DFT results

Calculations on Mo1 S2 Ta1 Te2 [#6] with OFR2 yield an average DOS within approximately ±0.4 eV of the Fermi level of 0.574 states/eV per atom.

Calculations on Cl substituting for Se (next to 3 Cu and 1 Si) in Cu2SiSe3 [Imm2] (1 in 15) with SOGGA yield a substitution energy E<sub>sub</sub> of 0.41 eV.